Within r2SCAN, C<sub>2</sub>Ti<sub>2</sub>Zr (R-3m) is found to have an EFG V<sub>zz</sub> (Zr) of -0.52 ×10²¹ V/m², an electric field gradient asymmetry η at the zirconium nucleus of 0.00, a Zr NQCC (absolute value) of 2.21 MHz, a highest-frequency Zr NQR line of 0.662 MHz, an EFG V<sub>zz</sub> (Ti) of 1.75 ×10²¹ V/m² and an electric field gradient asymmetry η at the titanium nucleus of 0.00.
Within r2SCAN, GeRh<sub>2</sub>Y (P6<sub>3</sub>/mmc) is found to have an EFG V<sub>zz</sub> (Rh) of 4.91 ×10²¹ V/m² and an electric field gradient asymmetry η at the rhodium nucleus of 0.94.
InVCl2F (P4/mmm) was studied in r2SCAN+U, where its EFG V<sub>zz</sub> (In) equals -0.78 ×10²¹ V/m², its electric field gradient asymmetry η at the indium nucleus equals 0.00, its In NQCC (absolute value) equals 14.6 MHz, its highest-frequency In NQR line equals 2.43 MHz, its EFG V<sub>zz</sub> (V) equals -6.24 ×10²¹ V/m² and its electric field gradient asymmetry η at the vanadium nucleus equals 0.00.
Ni2Al (Pnma) was studied in r2SCAN, where its EFG V<sub>zz</sub> (Al) equals 1.05 ×10²¹ V/m², its electric field gradient asymmetry η at the aluminum nucleus equals 0.22, its Al NQCC (absolute value) equals 3.73 MHz and its highest-frequency Al NQR line equals 1.11 MHz.
Within r2SCAN, BaCo<sub>2</sub>S<sub>3</sub> (Cmcm) is found to have an EFG V<sub>zz</sub> (Ba) of 4.79 ×10²¹ V/m², an electric field gradient asymmetry η at the barium nucleus of 0.38, a Ba NQCC (absolute value) of 27.3 MHz, a highest-frequency Ba NQR line of 14.0 MHz, an EFG V<sub>zz</sub> (Co) of -3.29 ×10²¹ V/m² and an electric field gradient asymmetry η at the cobalt nucleus of 0.41.
Sb<sub>2</sub>Se<sub>2</sub>Te (R-3m) was studied in r2SCAN+rVV10, where its EFG V<sub>zz</sub> (Se) equals -6.44 ×10²¹ V/m² and its electric field gradient asymmetry η at the selenium nucleus equals 0.00.
Within r2SCAN+rVV10, Bi<sub>2</sub>InNaRb<sub>2</sub> (Ibam) is found to have an EFG V<sub>zz</sub> (Rb) of -2.16 ×10²¹ V/m², an electric field gradient asymmetry η at the rubidium nucleus of 0.06, a Rb NQCC (absolute value) of 6.97 MHz, a highest-frequency Rb NQR line of 3.49 MHz, an EFG V<sub>zz</sub> (Na) of 0.54 ×10²¹ V/m² and an electric field gradient asymmetry η at the sodium nucleus of 0.35.
Within r2SCAN+rVV10, Ag<sub>3</sub>Se<sub>8</sub>Y<sub>3</sub>Zr (R-3m) is found to have an EFG V<sub>zz</sub> (Ag) of -0.92 ×10²¹ V/m², an electric field gradient asymmetry η at the silver nucleus of 0.39, an EFG V<sub>zz</sub> (Y) of 1.54 ×10²¹ V/m², an electric field gradient asymmetry η at the yttrium nucleus of 0.33, an EFG V<sub>zz</sub> (Zr) of 0.35 ×10²¹ V/m² and an electric field gradient asymmetry η at the zirconium nucleus of 0.00.
Ca6Se5S (C2/m) was studied in r2SCAN+rVV10, where its EFG V<sub>zz</sub> (S) equals 0.038 ×10²¹ V/m², its electric field gradient asymmetry η at the sulfur nucleus equals 0.11, its S NQCC (absolute value) equals 0.064 MHz and its highest-frequency S NQR line equals 0.032 MHz.
Within r2SCAN, InPt<sub>9</sub>Y<sub>2</sub> (P4/mmm) is found to have an EFG V<sub>zz</sub> (In) of -0.75 ×10²¹ V/m², an electric field gradient asymmetry η at the indium nucleus of 0.00, an In NQCC (absolute value) of 14.0 MHz and a highest-frequency In NQR line of 2.34 MHz.
FePd<sub>12</sub>Y<sub>3</sub> (P4/mmm) was studied in r2SCAN, where its EFG V<sub>zz</sub> (Fe) equals -1.59 ×10²¹ V/m² and its electric field gradient asymmetry η at the iron nucleus equals 0.00.
Within r2SCAN, Ag<sub>5</sub>Ca (F-43m) is found to have an EFG V<sub>zz</sub> (Ca) of 0.00 ×10²¹ V/m².
Within r2SCAN+rVV10, Ag5BiCl12 (P-1) is found to have an EFG V<sub>zz</sub> (Bi) of 12.9 ×10²¹ V/m², an electric field gradient asymmetry η at the bismuth nucleus of 0.24, a Bi NQCC (absolute value) of 131 MHz and a highest-frequency Bi NQR line of 21.8 MHz.
Br<sub>4</sub>CuTl<sub>2</sub> (P4/mmm) was studied in r2SCAN+U+rVV10, where its EFG V<sub>zz</sub> (Tl) equals 2.77 ×10²¹ V/m², its electric field gradient asymmetry η at the thallium nucleus equals 0.85, its EFG V<sub>zz</sub> (Cu) equals -5.24 ×10²¹ V/m², its electric field gradient asymmetry η at the copper nucleus equals 0.00, its Cu NQCC (absolute value) equals 27.9 MHz and its highest-frequency Cu NQR line equals 13.9 MHz.
Within r2SCAN, AsPd<sub>5</sub>Zr (P4/mmm) is found to have an EFG V<sub>zz</sub> (Zr) of 0.16 ×10²¹ V/m², an electric field gradient asymmetry η at the zirconium nucleus of 0.00, a Zr NQCC (absolute value) of 0.661 MHz, a highest-frequency Zr NQR line of 0.198 MHz, an EFG V<sub>zz</sub> (As) of 7.28 ×10²¹ V/m² and an electric field gradient asymmetry η at the arsenic nucleus of 0.00.
Within r2SCAN, La<sub>2</sub>MgPd<sub>3</sub>Zn<sub>4</sub> (P-4m2) is found to have an EFG V<sub>zz</sub> (La) of 2.66 ×10²¹ V/m², an electric field gradient asymmetry η at the lanthanum nucleus of 0.43, a La NQCC (absolute value) of 13.2 MHz, a highest-frequency La NQR line of 2.78 MHz, an EFG V<sub>zz</sub> (Mg) of -0.32 ×10²¹ V/m² and an electric field gradient asymmetry η at the magnesium nucleus of 0.00.
Within r2SCAN, Mn2CuZn6 (P6/mmm) is found to have an EFG V<sub>zz</sub> (Mn) of -3.24 ×10²¹ V/m², an electric field gradient asymmetry η at the manganese nucleus of 0.14, a Mn NQCC (absolute value) of 25.9 MHz, a highest-frequency Mn NQR line of 7.73 MHz, an EFG V<sub>zz</sub> (Cu) of -1.49 ×10²¹ V/m² and an electric field gradient asymmetry η at the copper nucleus of 0.06.
Within r2SCAN, GaInSr (Imm2) is found to have an EFG V<sub>zz</sub> (In) of -2.37 ×10²¹ V/m², an electric field gradient asymmetry η at the indium nucleus of 0.50, an In NQCC (absolute value) of 44.2 MHz, a highest-frequency In NQR line of 7.22 MHz, an EFG V<sub>zz</sub> (Ga) of -1.31 ×10²¹ V/m² and an electric field gradient asymmetry η at the gallium nucleus of 0.30.
Nb6NiAl2 (P-62m) was studied in r2SCAN, where its EFG V<sub>zz</sub> (Ni) equals 1.97 ×10²¹ V/m², its electric field gradient asymmetry η at the nickel nucleus equals 0.00, its Ni NQCC (absolute value) equals 7.73 MHz, its highest-frequency Ni NQR line equals 3.86 MHz, its EFG V<sub>zz</sub> (Al) equals 2.09 ×10²¹ V/m² and its electric field gradient asymmetry η at the aluminum nucleus equals 0.00.
GaZr (Cmcm) was studied in r2SCAN, where its EFG V<sub>zz</sub> (Zr) equals 1.95 ×10²¹ V/m², its electric field gradient asymmetry η at the zirconium nucleus equals 0.66, its Zr NQCC (absolute value) equals 8.31 MHz, its highest-frequency Zr NQR line equals 2.33 MHz, its EFG V<sub>zz</sub> (Ga) equals 2.48 ×10²¹ V/m² and its electric field gradient asymmetry η at the gallium nucleus equals 0.97.
Within r2SCAN, CoNiTi<sub>4</sub> (F-43m) is found to have an EFG V<sub>zz</sub> (Co) of 5.22 ×10²¹ V/m², an electric field gradient asymmetry η at the cobalt nucleus of 0.00, a Co NQCC (absolute value) of 53.0 MHz, a highest-frequency Co NQR line of 11.4 MHz, an EFG V<sub>zz</sub> (Ni) of 1.62 ×10²¹ V/m² and an electric field gradient asymmetry η at the nickel nucleus of 0.00.
Ba<sub>2</sub>Pt<sub>3</sub>Si<sub>5</sub> (Ibam) was studied in r2SCAN, where its EFG V<sub>zz</sub> (Ba) equals 3.99 ×10²¹ V/m², its electric field gradient asymmetry η at the barium nucleus equals 0.65, its Ba NQCC (absolute value) equals 22.7 MHz and its highest-frequency Ba NQR line equals 12.2 MHz.
Within r2SCAN+rVV10, C<sub>17</sub>H<sub>7</sub>BrMnNO<sub>4</sub> (P-1) is found to have an EFG V<sub>zz</sub> (N) of -4.51 ×10²¹ V/m², an electric field gradient asymmetry η at the nitrogen nucleus of 0.09, a N NQCC (absolute value) of 2.23 MHz, a highest-frequency N NQR line of 1.72 MHz, an EFG V<sub>zz</sub> (Mn) of 5.66 ×10²¹ V/m² and an electric field gradient asymmetry η at the manganese nucleus of 0.77.
BeCl<sub>2</sub>·4H<sub>2</sub>O (P2<sub>1</sub>/c) was studied in r2SCAN+rVV10, where its EFG V<sub>zz</sub> (Be) equals 0.079 ×10²¹ V/m², its electric field gradient asymmetry η at the beryllium nucleus equals 0.45, its Be NQCC (absolute value) equals 0.101 MHz and its highest-frequency Be NQR line equals 0.052 MHz.
B<sub>6</sub>Ta<sub>2</sub>Ti<sub>3</sub> (Cmmm) was studied in r2SCAN, where its EFG V<sub>zz</sub> (Ta) equals -10.0 ×10²¹ V/m², its electric field gradient asymmetry η at the tantalum nucleus equals 0.87, its Ta NQCC (absolute value) equals 767 MHz and its highest-frequency Ta NQR line equals 151 MHz.
Within r2SCAN, NbNi<sub>5</sub>Pt<sub>6</sub> (Cmmm) is found to have an EFG V<sub>zz</sub> (Nb) of -3.02 ×10²¹ V/m², an electric field gradient asymmetry η at the niobium nucleus of 0.97, a Nb NQCC (absolute value) of 23.4 MHz and a highest-frequency Nb NQR line of 3.58 MHz.
Within r2SCAN, Al<sub>2</sub>GaIr<sub>2</sub>NiTi<sub>3</sub> (Amm2) is found to have an EFG V<sub>zz</sub> (Ni) of 1.31 ×10²¹ V/m², an electric field gradient asymmetry η at the nickel nucleus of 0.61, a Ni NQCC (absolute value) of 5.13 MHz, a highest-frequency Ni NQR line of 2.72 MHz, an EFG V<sub>zz</sub> (Ga) of 5.38 ×10²¹ V/m² and an electric field gradient asymmetry η at the gallium nucleus of 0.14.
Within r2SCAN+rVV10, C4H10ClNO (P-1) is found to have an EFG V<sub>zz</sub> (O) of -18.8 ×10²¹ V/m², an electric field gradient asymmetry η at the oxygen nucleus of 0.87, an O NQCC (absolute value) of 11.7 MHz, a highest-frequency O NQR line of 3.15 MHz, an EFG V<sub>zz</sub> (N) of -2.62 ×10²¹ V/m² and an electric field gradient asymmetry η at the nitrogen nucleus of 0.39.
Within r2SCAN, HfRu<sub>4</sub>Y<sub>3</sub> (P4/mmm) is found to have an EFG V<sub>zz</sub> (Hf) of 5.81 ×10²¹ V/m², an electric field gradient asymmetry η at the hafnium nucleus of 0.00, a Hf NQCC (absolute value) of 474 MHz and a highest-frequency Hf NQR line of 102 MHz.
Within r2SCAN, TiNi4Pt3 (I4/mmm) is found to have an EFG V<sub>zz</sub> (Ti) of 1.11 ×10²¹ V/m², an electric field gradient asymmetry η at the titanium nucleus of 0.00, a Ti NQCC (absolute value) of 6.62 MHz, a highest-frequency Ti NQR line of 1.42 MHz, an EFG V<sub>zz</sub> (Ni) of 1.47 ×10²¹ V/m² and an electric field gradient asymmetry η at the nickel nucleus of 0.66.
Within r2SCAN+rVV10, BaBr<sub>4</sub>Li<sub>2</sub> (I-42d) is found to have an EFG V<sub>zz</sub> (Li) of -0.071 ×10²¹ V/m², an electric field gradient asymmetry η at the lithium nucleus of 0.40, a Li NQCC (absolute value) of 0.068 MHz, a highest-frequency Li NQR line of 0.035 MHz, an EFG V<sub>zz</sub> (Ba) of 5.42 ×10²¹ V/m² and an electric field gradient asymmetry η at the barium nucleus of 0.00.
CaCu9Ag2 (R-3m) was studied in r2SCAN, where its EFG V<sub>zz</sub> (Ca) equals 1.57 ×10²¹ V/m², its electric field gradient asymmetry η at the calcium nucleus equals 0.00, its Ca NQCC (absolute value) equals 1.55 MHz, its highest-frequency Ca NQR line equals 0.332 MHz, its EFG V<sub>zz</sub> (Ag) equals 1.16 ×10²¹ V/m² and its electric field gradient asymmetry η at the silver nucleus equals 0.00.